Simulation summary

When the Ga-Y pair (GaHf–YZr) in ordered Hf<sub>0.5</sub>Zr<sub>0.5</sub>O<sub>2</sub> (Pc, no. 7) (polar orthorhombic phase, Hf and Zr in alternate (001) planes, charge -1, spin 1/2, about C1 symmetry, nucleus: Hf with 7 O at 2.03 to 2.29 Å, 2.29 Å from the atom with the most spin) is calculated with PBEsol on HSE06 geometries (remark: this charge is never the stable one; the isotropic part lacks core polarization), the A<sub>iso</sub>(¹⁷⁷Hf) is -12.8 MHz and the dipolar ¹⁷⁷Hf hyperfine coupling constant T (A∥ = a<sub>iso</sub> + 2T) is -0.33 MHz.

We ran r²SCAN ΔSCF on r²SCAN+rVV10 geometries on a Cl atom (bonded to Ti of the surface; one of 2 alike) of the adsorbed product of the step TiCl3* → TiCl2* + Cl* (earlier: TiCl4 dissociates at its bond to Cl) on clean (100)-oriented TiN surface (θ = 0.86 nm⁻²) (remark: not checked against measurements; the product may have lower forms) and found that its BE(Cl 2p3/2) + Φ(adsorbate-free surface) − BE(Cl 2p3/2, Cl bonded to Ti in TiCl<sub>4</sub> gas) is -5.38 eV, its Cl 2p3/2 BE shift, initial-state part (adsorbate-free surface WF added, reference: Cl bonded to Ti in gas-phase TiCl<sub>4</sub>) is -3.35 eV and its Cl 2p3/2 BE shift due to final-state effects, referenced to Cl bound to Ti in TiCl<sub>4</sub> vapor (WF of the adsorbate-free surface added to the BE) is -2.03 eV.